When the reaction Mo((CH3)3CN)2(NH)* → Mo((CH3)3CNH)((CH3)3CN)N* on Mo/N-terminated β-Mo2N(001) is calculated with r2SCAN+rVV10//rev-vdW-DF2 (remark: this method puts whole depositions too far uphill), the reaction energy (each species adsorbed separately) is 0.21 eV.